Simulation summary

La$_2$AlGe (C2, monoclinic); TM; electronic DOS in a window of about ±0.4 eV centered on the Fermi energy: 0.883 states/eV per atom
La$_5$Au (P4/mmm, tetragonal); rVV10; electronic DOS in a window of about ±0.4 eV centered on the Fermi energy: 1.467 states/eV per atom
CuAl$_4$Si (I4$_1$/amd, tetragonal); r²SCAN; electronic DOS in a window of about ±0.4 eV centered on the Fermi energy: 0.291 states/eV per atom
Ti2Ge2O7 (C2/m); LDA; electronic DOS in a window of about ±0.4 eV centered on the Fermi energy: 0.418 states/eV per atom; maximum local spin moment: 0.001 Bohr magnetons
TaVPd$_2$ (P4mm, tetragonal); r²SCAN; electronic DOS in a window of about ±0.4 eV centered on the Fermi energy: 0.809 states/eV per atom; highest Gamma-point phonon wavenumber of the calculated cell: 262.4 1/cm; excess enthalpy over a mechanical mixture of P4/nmm TaPd and P4/nmm VPd: 10.95 meV per atom
V$_6$C$_3$N$_2$ (C2/m, monoclinic); AM05; electronic DOS in a window of about ±0.4 eV centered on the Fermi energy: 0.603 states/eV per atom
W$_2$Mo$_3$ (Fmmm, orthorhombic); LDA; electronic DOS in a window of about ±0.4 eV centered on the Fermi energy: 0.580 states/eV per atom
Zr$_2$CO (P4/mmm, tetragonal); TM; electronic DOS in a window of about ±0.4 eV centered on the Fermi energy: 0.357 states/eV per atom
Sr$_8$PtAu (C2/m, monoclinic); MS-B86bl; electronic DOS in a window of about ±0.4 eV centered on the Fermi energy: 0.906 states/eV per atom; excess enthalpy over a mechanical mixture of P2/m Sr$_4$Pt and P2/m Sr$_4$Au: 0.364 meV per atom
L10 CrPt; MS-PBEl; electronic DOS in a window of about ±0.4 eV centered on the Fermi energy: 0.841 states/eV per atom; maximum local spin moment: 2.425 Bohr magnetons; vs experiment: CrPt (CuAuI type, P4/mmm): ordered moment 2.24 μB (for Cr, 300 K, atomically ordered)
Ti$_2$TaMo$_3$ (Pm, monoclinic); rVV10; electronic DOS in a window of about ±0.4 eV centered on the Fermi energy: 0.931 states/eV per atom
TaSTe (F-43m); r²SCAN; electronic DOS in a window of about ±0.4 eV centered on the Fermi energy: 0.718 states/eV per atom